Simulation summary

transition-state theory on HSE06-D3(BJ)//r2SCAN+rVV10 run on a-Si3N4 with 4.3 NH2/nm² and 4.3 NH/nm², reaction NH2* + benzotriazole → C6H4N3* + NH3, lateral cell area 1.16 nm², under 10 Pa of gas (remark: r2SCAN+rVV10 missed its lab check on sticking probabilities; its edge-sharing tetrahedra may be unusually reactive; one patch of a glass that a learned potential made; the saddle may be that of another motion; the slab has a lower form) finished: log10 of the net rate per site in s⁻¹ at 150 °C, for this reaction in the absence of competing ones = -2.5, log10 of the net rate per site in s⁻¹ at 250 °C, for this reaction in the absence of competing ones = -1.9, log10 of the net rate per site in s⁻¹ at 350 °C, for this reaction in the absence of competing ones = -1.6, log10 of the net rate per site in s⁻¹ at 450 °C, for this reaction in the absence of competing ones = -1.4
transition-state theory on r2SCAN+rVV10 run on Cu native-oxide surrogate, Cu2O(100) with 5.6 bridging OH per square nanometer, reaction O-H* + Hf(NMe2)4 → O-Hf(NMe2)3* + HNMe2 (Hf(NMe2)4 = tetrakis(dimethylamido)hafnium) at a full inhibitor layer of butylphosphonic acid (bound by BuPO3H2 + OH* → PC4H10O3* + H2O; 5.6 per nm²), less one molecule per cell,, lateral cell area 1.43 nm², under 10 Pa of gas (remark: not checked against measurements; a surface atom is drawn up, over an unknown barrier; from a constrained structure, not a true saddle; the final products' energy is unknown; the reference layer relaxed to a lower form; with estimated vibrations) finished: log10 of the net rate per site in s⁻¹ at 150 °C, for this reaction in the absence of competing ones = -75.0, log10 of the net rate per site in s⁻¹ at 250 °C, for this reaction in the absence of competing ones = -61.7, log10 of the net rate per site in s⁻¹ at 350 °C, for this reaction in the absence of competing ones = -52.6
transition-state theory on rev-vdW-DF2//r2SCAN+rVV10 run on non-crystalline Al2O3 with 7.2 surface OH groups per square nanometer, reaction O-H* + Mo(PhEt)2 → O-Mo(PhEt)(PhEt·H)* (Mo(PhEt)2 = bis(ethylbenzene)molybdenum) at a full inhibitor layer of (dimethylamino)trimethylsilane (bound by SiMe3(NMe2) + H* → SiC3H9* + C2H7N; 2.7 per nm²), less one molecule per cell,, lateral cell area 1.11 nm², under 10 Pa of gas (remark: not checked against measurements; crowded by its periodic images; one patch of a glass that a learned potential made; the product can fall back, so it assumes a further step that takes 1 s; the slab has a lower form; with estimated vibrations) finished: log10 of the net rate per site in s⁻¹ at 150 °C, for this reaction in the absence of competing ones = -21.9, log10 of the net rate per site in s⁻¹ at 250 °C, for this reaction in the absence of competing ones = -20.9, log10 of the net rate per site in s⁻¹ at 350 °C, for this reaction in the absence of competing ones = -20.1
transition-state theory on rev-vdW-DF2//r2SCAN+rVV10 run on bare W(110) surface, reaction [C5H7O2]* + HfCp(NMe2)3 → NMe2* + [C5H7O2]Hf(C5H5)(NMe2)2* (HfCp(NMe2)3 = (cyclopentadienyl)tris(dimethylamido)hafnium) at a full inhibitor layer of acetylacetone (enol) (bound by Hacac → C5H7O2* + ½ H2; 2.7 per nm²), lateral cell area 1.48 nm², under 10 Pa of gas (remark: not checked against measurements; from a constrained structure, not a true saddle; the final products' energy is unknown; with estimated vibrations) finished: log10 of the net rate per site in s⁻¹ at 150 °C, for this reaction in the absence of competing ones = -54.8, log10 of the net rate per site in s⁻¹ at 250 °C, for this reaction in the absence of competing ones = -45.7, log10 of the net rate per site in s⁻¹ at 350 °C, for this reaction in the absence of competing ones = -39.5
transition-state theory on HSE06-D3(BJ)//r2SCAN+rVV10 run on non-crystalline TiO2 with 4.1 surface OH groups per square nanometer, reaction [C4H9S]* + Ti(NMe2)4 → NMe2* + [C4H9S]Ti(NMe2)3 (Ti(NMe2)4 = tetrakis(dimethylamido)titanium) at a full inhibitor layer of butanethiol (bound by BuSH + OH* → C4H9S* + H2O; 2.7 per nm²), lateral cell area 1.46 nm², under 10 Pa of gas (remark: not checked against measurements; in the adsorbed product the ligand only bridges to the surface; no saddle was found; one patch of a glass that a learned potential made; the products lie above the transition state; with estimated vibrations) finished: log10 of the net rate per site in s⁻¹ at 150 °C, for this reaction in the absence of competing ones = -0.7, log10 of the net rate per site in s⁻¹ at 250 °C, for this reaction in the absence of competing ones = 0.1, log10 of the net rate per site in s⁻¹ at 350 °C, for this reaction in the absence of competing ones = 0.6
transition-state theory on optB88-vdW//r2SCAN+rVV10 run on bare Pt(111) surface, reaction [C4H9S]* + HfCl4 → Cl* + [C4H9S]HfCl3 at a full inhibitor layer of butanethiol (bound by BuSH → C4H9S* + ½ H2; 5.4 per nm²), less one molecule per cell,, lateral cell area 1.67 nm², under 10 Pa of gas (remark: not checked against measurements; no saddle was found; the products lie above the transition state; with estimated vibrations) finished: log10 of the net rate per site in s⁻¹ at 150 °C, for this reaction in the absence of competing ones = -4.0, log10 of the net rate per site in s⁻¹ at 250 °C, for this reaction in the absence of competing ones = -2.0, log10 of the net rate per site in s⁻¹ at 350 °C, for this reaction in the absence of competing ones = -0.7
transition-state theory on rev-vdW-DF2//r2SCAN+rVV10 run on clean p(2×2)-reconstructed Si(100) surface with asymmetric dimers, reaction Si2H6 → SiH3* + SiH3*, lateral cell area 1.18 nm², under 10 Pa of gas (remark: this method missed its lab check on sticking probabilities; a lower path may exist; an approximate top, which may be no true saddle) finished: log10 of the net rate per site in s⁻¹ at 150 °C, for this reaction in the absence of competing ones = -0.2, log10 of the net rate per site in s⁻¹ at 250 °C, for this reaction in the absence of competing ones = 0.1, log10 of the net rate per site in s⁻¹ at 350 °C, for this reaction in the absence of competing ones = 0.3, log10 of the net rate per site in s⁻¹ at 450 °C, for this reaction in the absence of competing ones = 0.4
transition-state theory on HSE06-D3(BJ)//r2SCAN+rVV10 run on OH-terminated a-WO3 (4.1 OH/nm²) as a model for tungsten native oxide, reaction MoCl5 → MoCl4* + Cl* at a full inhibitor layer of butylphosphonic acid (bound by BuPO3H2 + OH* → PC4H10O3* + H2O; 1.4 per nm²), lateral cell area 1.46 nm², under 10 Pa of gas (remark: not checked against measurements; from a constrained structure, not a true saddle; in the adsorbed product the ligand only bridges to the surface; one patch of a glass that a learned potential made; the product can fall back, so it assumes a further step that takes 1 s; with estimated vibrations) finished: log10 of the net rate per site in s⁻¹ at 250 °C, for this reaction in the absence of competing ones = -6.3, log10 of the net rate per site in s⁻¹ at 400 °C, for this reaction in the absence of competing ones = -7.9, log10 of the net rate per site in s⁻¹ at 550 °C, for this reaction in the absence of competing ones = -8.9
transition-state theory on optB88-vdW//r2SCAN+rVV10 run on native cobalt oxide, modelled as wurtzite CoO(0001) with 5.7 bridging OH/nm², reaction O-H* + Ru(tmm)(CO)3 → O-Ru(CO)3(tmm·H)* (Ru(tmm)(CO)3 = tricarbonyl(trimethylenemethane)ruthenium) at a full inhibitor layer of acetylacetone (enol) (bound by Hacac + OH* → C5H7O2* + H2O; 2.8 per nm²), less one molecule per cell,, lateral cell area 1.40 nm², under 10 Pa of gas (remark: not checked against measurements; from a constrained structure, not a true saddle; other bonds change too; the true top may be higher; this method nearly closes the oxide's gap; with estimated vibrations) finished: log10 of the net rate per site in s⁻¹ at 150 °C, for this reaction in the absence of competing ones = -11.7, log10 of the net rate per site in s⁻¹ at 250 °C, for this reaction in the absence of competing ones = -9.6, log10 of the net rate per site in s⁻¹ at 350 °C, for this reaction in the absence of competing ones = -8.4
transition-state theory on rev-vdW-DF2//r2SCAN+rVV10 run on bare Mo(110) surface, reaction SiH2(NEt2)2 → SiH(NEt2)2* + H* (SiH2(NEt2)2 = bis(diethylamino)silane) at a full inhibitor layer of butanethiol (bound by BuSH → C4H9S* + ½ H2; 5.9 per nm²), less one molecule per cell,, lateral cell area 1.54 nm², under 10 Pa of gas (remark: not checked against measurements; from a constrained structure, not a true saddle; the final products' energy is unknown; with estimated vibrations) finished: log10 of the net rate per site in s⁻¹ at 150 °C, for this reaction in the absence of competing ones = -59.6, log10 of the net rate per site in s⁻¹ at 250 °C, for this reaction in the absence of competing ones = -48.8, log10 of the net rate per site in s⁻¹ at 350 °C, for this reaction in the absence of competing ones = -41.5
transition-state theory on r2SCAN+rVV10 run on dried amorphous SiO2, with strained, exposed Si and 1.4 free OH per nm², reaction AsH3 → AsH2* + H* (with the H going to the surface's O, opening one of the surface's Si-O bonds), 1.45 nm² cell, gas at 10 Pa (remark: this method missed its lab check on sticking probabilities; one patch of a glass that a learned potential made; the slab has a lower form) finished: log10 of the net rate per site in s⁻¹ at 150 °C, for this reaction in the absence of competing ones = -7.1, log10 of the net rate per site in s⁻¹ at 250 °C, for this reaction in the absence of competing ones = -5.5, log10 of the net rate per site in s⁻¹ at 350 °C, for this reaction in the absence of competing ones = -4.4, log10 of the net rate per site in s⁻¹ at 450 °C, for this reaction in the absence of competing ones = -3.8
transition-state theory on rev-vdW-DF2//r2SCAN+rVV10 run on bare Cu(111) surface, reaction SiH2I2 → SiH2I* + I* at a full inhibitor layer of aniline (bound by aniline → C6H6N* + ½ H2; 5.4 per nm²), lateral cell area 1.48 nm², under 10 Pa of gas (remark: not checked against measurements; from a constrained structure, not a true saddle; the final products' energy is unknown; with estimated vibrations) finished: log10 of the net rate per site in s⁻¹ at 250 °C, for this reaction in the absence of competing ones = -29.4, log10 of the net rate per site in s⁻¹ at 400 °C, for this reaction in the absence of competing ones = -22.7, log10 of the net rate per site in s⁻¹ at 550 °C, for this reaction in the absence of competing ones = -18.3
transition-state theory on rev-vdW-DF2//r2SCAN+rVV10 run on bare Co(0001) surface, reaction MoCl5 → MoCl4* + Cl* at a full inhibitor layer of bis(dimethylamino)dimethylsilane (bound by SiMe2(NMe2)2 → SiC6H17N2* + ½ H2; 0.7 per nm²), lateral cell area 1.47 nm², under 10 Pa of gas (remark: not checked against measurements; its electronic state is in doubt; other bonds change too; with estimated vibrations) finished: log10 of the net rate per site in s⁻¹ at 250 °C, for this reaction in the absence of competing ones = 4.1, log10 of the net rate per site in s⁻¹ at 400 °C, for this reaction in the absence of competing ones = 4.1, log10 of the net rate per site in s⁻¹ at 550 °C, for this reaction in the absence of competing ones = 4.0
transition-state theory on rev-vdW-DF2//r2SCAN+rVV10 run on amorphous Ta2O5 with 4.7 OH per nm², reaction O-H* + Ru(EtCp)2 → O-Ru(EtCp)* + EtCpH (Ru(EtCp)2 = bis(ethylcyclopentadienyl)ruthenium) at a full inhibitor layer of acetic acid (bound by AcOH + OH* → C2H3O2* + H2O; 3.9 per nm²), less one molecule per cell,, 1.27 nm² cell, gas at 10 Pa (remark: not checked against measurements; no saddle was found; one patch of a glass that a learned potential made; other bonds change too; the products lie above the transition state; the slab has a lower form; with estimated vibrations) finished: log10 of the net rate per site in s⁻¹ at 150 °C, for this reaction in the absence of competing ones = -12.5, log10 of the net rate per site in s⁻¹ at 250 °C, for this reaction in the absence of competing ones = -9.2, log10 of the net rate per site in s⁻¹ at 350 °C, for this reaction in the absence of competing ones = -7.0
transition-state theory on r2SCAN+rVV10 run on bare Ru(0001) surface, reaction SiMe3(NHSiMe3) → Si2C5H16N* + CH3* (SiMe3(NHSiMe3) = hexamethyldisilazane), lateral cell area 1.01 nm², under 10 Pa of gas (remark: this method missed its lab check on sticking probabilities; with estimated vibrations) finished: log10 of the net rate per site in s⁻¹ at 150 °C, for this reaction in the absence of competing ones = 3.8, log10 of the net rate per site in s⁻¹ at 250 °C, for this reaction in the absence of competing ones = 2.6, log10 of the net rate per site in s⁻¹ at 350 °C, for this reaction in the absence of competing ones = 1.7, log10 of the net rate per site in s⁻¹ at 450 °C, for this reaction in the absence of competing ones = 1.1
transition-state theory on optB88-vdW//r2SCAN+rVV10 run on clean TiN(100) surface, reaction MoCl5 → MoCl4* + Cl* at a full inhibitor layer of bis(dimethylamino)dimethylsilane (bound by SiMe2(NMe2)2 → SiC4H12N* + C2H6N*; 1.1 per nm²), less one molecule per cell,, lateral cell area 1.78 nm², under 10 Pa of gas (remark: not checked against measurements; the product can fall back, so it assumes a further step that takes 1 s; with estimated vibrations) finished: log10 of the net rate per site in s⁻¹ at 250 °C, for this reaction in the absence of competing ones = 3.0, log10 of the net rate per site in s⁻¹ at 400 °C, for this reaction in the absence of competing ones = 2.5, log10 of the net rate per site in s⁻¹ at 550 °C, for this reaction in the absence of competing ones = 2.1